Compound  Symmetry  Case  Functional  Remark  Result  experimental value
PtHfSe4  P2/m, #10  uniaxial strain ε = +0.5% along [001]  PBE+D3(BJ)  -  average volume per atom 22.5 A^3/atom  -
Co6CdGe6  P6/mmm, #191  -  PBE  -  average volume per atom 13.4 A^3/atom  -
Ti3YLa2O9  P4/mmm, #123  fixed La2YAl3O9 cell  r²SCAN  -  density of electronic states g(E) within roughly 0.4 eV on either side of the Fermi level 0.328 states/eV per atom  -
ordered InSe0.75S0.25  P3m1, #156  -  PET-OMAD-S+D3(BJ) (machine-learned potential)  without LO-TO splitting  ω_max(Γ) 268 1/cm  -
MgCa2F6  Immm, #71  -  PBE  doubtful: it includes the strain energy of another functional's geometry  E_f -3.68 eV/atom  -
Al2AgCo  P4mm, #99  fixed CoCuAl2 cell  PBEsol  -  mean NN distance 2.422 angstrom; average distance from the Ag site to its 14 nearest neighbors 2.751 angstrom  -
CoRh  P-6m2, #187  (10-10) plane strained biaxially by +1.2%  SevenNet-l3i5 (machine-learned potential)  -  E_strained − E_unstrained 3.348 meV per atom; mean biaxial stress (tension positive) 3.454 GPa  -
MoSiC2  P-4m2, #115  (001) plane strained biaxially by +2%  PET-OMat-S (machine-learned potential)  -  E_strained − E_unstrained 6.334 meV per atom; mean biaxial stress (tension positive) 4.084 GPa  -
BiSbSTe2  Cm, #8  -  PBE+D3(BJ)  -  minimum distance from S to its nearest neighbors 2.701 angstrom; longest S bond length in the first coordination shell 3.050 angstrom  -
PbAg4P10  R3m, #160  -  HSEsol  doubtful: the step to a band edge, which was taken from another method's bands, may not hold here  computed energy gap 0.47 eV  -
CuAlTe2  P3m1  at 4 GPa  r2SCAN+D3(BJ)  -  average volume per atom 25.4 A^3/atom  -
ZrSeTe  P-6m2, #187  uniaxial strain ε = +2% along [11-20]  r2SCAN+rVV10  doubtful  density of electronic states g(E) within roughly 0.2 eV on either side of the Fermi level 0.292 states/eV per atom  -
ZnSnO3  R3c  -2.4% biaxial strain in the (0001) plane  rev-vdW-DF2  -  average volume per atom 11.5 A^3/atom  -
VAlBa2Se6  P4/mmm, #123  -  PBE  -  E_f -1.07 eV/atom  -
BiAl3AsSb  P3m1, #156  -  PET-OMat-S (machine-learned potential)  -  E_f -0.13 eV/atom  -
Ni2PtFe  F-43m, #216  -  EAM (force field)  -  polycrystalline shear modulus in the Voigt-Reuss-Hill approximation 53.25 GPa; Young's modulus E in the Hill approximation 146.8 GPa; single-crystal elastic constant C11 220.6 GPa; single-crystal elastic constant C12 190.6 GPa; single-crystal elastic constant C44 115.2 GPa; ν (Hill average) 0.378  -
Hg3PbSeTe3  P4/mmm, #123  -  r²SCAN  doubtful  density of electronic states g(E) within roughly 0.2 eV on either side of the Fermi level 0.402 states/eV per atom  -
olivine lithium manganese(II) phosphate  -  -  WC  not the ground state  largest on-site spin moment 4.108 μB  ordered moment 5.2 μB (olivine, for Mn, neutron diffraction)
Al6CuIrMo  I4mm, #107  -  LDA  -  ρ 5.752 g/cm3; mean NN distance 2.495 angstrom; cell length a 3.985 angstrom; lattice parameter c 18.67 angstrom; average distance from the Ir site to its 8 nearest neighbors 2.494 angstrom  -
InCuAgIr  Pmmm, #47  -  SevenNet-0 (machine-learned potential)  -  polycrystalline shear modulus in the Voigt-Reuss-Hill approximation 29.35 GPa; Young's modulus E in the Hill approximation 82.06 GPa; ν (Hill average) 0.398; longitudinal wave speed cL in a polycrystal 3.764 km s⁻¹; polycrystalline transverse sound velocity 1.549 km s⁻¹; ΘD (elastic) 206.1 K  -
Cd2ZnSeTe2  Imm2  -  LDA  -  cell length a 4.317 angstrom; lattice constant b 4.349 angstrom; lattice parameter c 18.43 angstrom; ρ 5.992 g/cm3; mean NN distance 2.615 angstrom; minimum distance from Cd to its nearest neighbors 2.622 angstrom  -
B5N2As3  Imm2, #44  fixed B5N2P3 cell  LDA  -  density of electronic states g(E) within roughly 0.2 eV on either side of the Fermi level 0.019 states/eV per atom  -
cobalt digermanide  Cmce, #64  -  LDA  -  density of electronic states g(E) within roughly 0.4 eV on either side of the Fermi level 0.410 states/eV per atom  -
Mn6TaPtN2  P4/mmm  on the lattice of Mn6RuPtN2  PBE  doubtful  density of electronic states g(E) within roughly 0.2 eV on either side of the Fermi level 0.918 states/eV per atom; DOS spin polarization near EF 20.87 %; largest on-site spin moment 3.192 μB  -